{"compound": "RuCu2O5", "space_group": "I4mm, #107", "system": "-0.8% equibiaxial strain in (001)", "method": "rev-vdW-DF2", "theoretical band gap [eV]": 0.00}
{"compound": "TaTiMn4B2", "space_group": "Amm2, #38", "system": "+1.6% axial strain in the [100] direction", "method": "PBEsol", "mean density of states in a window of roughly ±0.2 eV centred on EF [states/eV per atom]": 0.878, "DOS spin polarization near EF [%]": -13.69, "max. atomic spin moment ms [μ_B]": 0.302, "strain energy per atom [meV/atom]": 3.335, "uniaxial stress σ (positive in tension) [GPa]": 6.476}
{"compound": "Ti5Ir3", "space_group": "Im-3m", "method": "WC", "ΔEf [eV atom⁻¹]": -0.73}
{"compound": "C11H15CuCl2N2O2", "space_group": "P1, #1", "method": "r2SCAN+D3(BJ)-ATM", "remark": "doubtful: the result may have an error that comes from the set-up or the analysis", "electron effective mass m* [m₀]": 7.86}
{"compound": "Ta3NbW2C3", "space_group": "P3m1, #156", "system": "P3m1-ordered, unlike-pair fraction 12%", "method": "HSE06", "mean density of states in a window of roughly ±0.4 eV centred on EF [states/eV per atom]": 0.279}
{"compound": "InGeS3", "space_group": "C2/m, #12", "system": "at a pressure of 1.5 GPa", "method": "evGW0@r2SCAN", "theoretical band gap [eV]": 1.95}
{"compound": "ordered Ca0.5Ba0.5PTe1.5Se1.5", "space_group": "P1, #1", "method": "LDA", "remark": "doubtful: it relaxed to a cell whose proportions differ from the given one's by over 8%", "ΔEf [eV atom⁻¹]": -0.78}
{"compound": "ordered AlP0.4As0.2Sb0.4", "space_group": "Imm2, #44", "method": "PET-OMAD-S (machine-learned potential)", "mean atomic volume [Å3/atom]": 24.1}
{"compound": "ordered Sc0.125Al0.75Ga0.125N", "space_group": "P3m1, #156", "system": "+2.4% axial strain in the [0001] direction", "method": "DD-RSH-CAM", "strong optical absorption onset E_onset at 10 μm⁻¹ [eV]": 5.757, "reflectance (589 nm) [%]": 11.83, "RI at 589 nm": 2.049, "k at 589 nm": 0.000, "RI at 193 nm": 2.473, "k at 193 nm": 0.338}
{"compound": "PdIn2", "space_group": "I4/mcm, #140", "method": "MACE-MPA-0 (machine-learned potential)", "C44 [GPa]": 22.47, "νH": 0.334, "longitudinal wave speed cL in a polycrystal [km s⁻¹]": 3.386, "transverse elastic wave velocity in the polycrystal [km s⁻¹]": 1.690, "Debye temperature from elastic constants [K]": 204.2}
{"compound": "TiNb3S4Se4", "space_group": "P3m1, #156", "system": "at a pressure of 6 GPa", "method": "r2SCAN+D3(BJ)", "remark": "doubtful", "mean density of states in a window of roughly ±0.4 eV centred on EF [states/eV per atom]": 0.370}
{"compound": "arsenic monosulfide", "space_group": "Cmc2_1, #36", "method": "rev-vdW-DF2", "mass density [g/cm^3]": 4.274, "average nearest-neighbor distance [angstrom]": 2.384, "a-axis length [angstrom]": 11.53, "unit-cell edge length b [angstrom]": 4.677, "lattice parameter c [angstrom]": 9.250, "d_min(As–any atom) [angstrom]": 2.382, "expt.": "AsS (realgar, P21/c): density 3.56 g/cm³"}